Computed values

yttrium indium nitride (YIn2N3) (C2/c), -4.5% biaxial strain in (001), no Poisson relaxation; GGA-PBEsol (remark: doubtful); harmonic average of the effective mass of holes over crystal directions: 0.656 m_0
BrClIn2, two-dimensional crystal, in-plane strain: +3%, biaxial; GGA-PBE; harmonic average of the effective mass of holes over crystal directions: 0.444 m_0; E(ε) − E(0): 3.500 meV atom⁻¹; mean in-plane 2D stress (positive = tensile): 0.515 N/m
GeSi4 (R3m), (10-10) in-plane biaxial strain of +2%; RPBE; harmonic average of the effective mass of holes over crystal directions: 0.185 m_0
lanthanum yttrium niobium oxide (LaYNb2O8) (C2), under +2.25% shear between [001] and [010]; GGA-PBE (remark: doubtful); harmonic average of the effective mass of holes over crystal directions: 1.832 m_0